Computed values

CdMgSSe [Pmm2] by r2SCAN → lattice constant a 4.174 Å, lattice constant b 4.193 Å, lattice constant c 5.871 Å
CaBe2Ge2 [Cmme], Al at the Ge position (AlGe) (4-fold site), 1 in 12 by PBE → lattice constant a 5.650 Å, lattice constant b 5.684 Å, lattice constant c 9.950 Å, mean distance from the doped site to its 4 nearest neighbours 2.440 Å, change in volume per atom -0.409 %
Al2Ga2Te2SeS, ultrathin sheet by PBEsol → energy of mixing from Ga4Te2SeS and Al4Te2SeS as such sheets -1.906 meV/atom
GaAlPSb [R3m], (11-20) slab, 6.2 Å film by revPBE → electron affinity 4.9 eV
CsCl-type ScRh, (110) slab, 11.3 Å film by PBEsol → work function 4.0 eV
monoclinic InGaO3 [C2/m] by LDA → computed smallest direct gap 1.263 eV [expt.: band gap = 3.3 eV (β-Ga2O3 type, approximate)]
GeSb2Te4 [R3m], Pb substituting for Sb (site 2 of 2), 1 in 8 by r2SCAN+rVV10 → lattice constant a 4.244 Å, lattice constant c 41.91 Å, mean distance from the doped site to its 6 nearest neighbours 3.153 Å, change in volume per atom -0.400 %
InGa2PAs2 [P3m1], (11-20) slab, 6.1 Å film by PBE+D3(BJ) (remark: doubtful: it includes the strain energy of another functional's geometry) → surface energy 0.8 J/m²